Calculated properties

Calculations on tetragonal (P42/nmc) Hf0.5Zr0.5O2 with uncompensated vacancies on 3.12% of the O sites (clamped to the polar phase's (111) plane at -2% biaxial strain, in its own lowest orientation, one quasi-random Hf16Zr16O62 cell) with r²SCAN+rVV10 (remark: the tetragonal cell is distorted, and is tetragonal only on average; the atoms moved further after the cell was relaxed, which leaves some stress) yield a Q_Bader(Hf), mean of 2.73 e, a Q_Bader(Zr), mean of 2.55 e and a Q_Bader(O), mean of -1.36 e.
Calculations on Pca2₁ HfO2 ((111) film at -1% biaxial strain) with r²SCAN+rVV10 yield a Q_Bader(Hf), mean of 2.73 e and a Q_Bader(O), mean of -1.36 e.
Calculations on m-Hf0.5Zr0.5O2 (P21/c) (clamped to the polar phase's (011) plane at +3% biaxial strain, in its own lowest orientation, one quasi-random Hf16Zr16O64 cell) with r²SCAN+rVV10 yield a Q_Bader(Hf), mean of 2.72 e, a Q_Bader(Zr), mean of 2.68 e and a Q_Bader(O), mean of -1.35 e.
Calculations on antipolar orthorhombic (Pbca) Hf0.25Zr0.75O2 with uncompensated vacancies on 6.25% of the O sites (stress-free, one quasi-random Zr24Hf8O60 cell) with r²SCAN+rVV10 yield a Q_Bader(Hf), mean of 2.73 e, a Q_Bader(Zr), mean of 2.48 e and a Q_Bader(O), mean of -1.36 e.
With r²SCAN+rVV10, we obtain for non-polar orthorhombic (Pbcn) HfO2 with uncompensated vacancies on 3.12% of the O sites (clamped to the polar phase's (001) plane at 0% biaxial strain, in its own lowest orientation, Hf32O62 cell) a Q_Bader(Hf), mean of 2.66 e and a Q_Bader(O), mean of -1.37 e.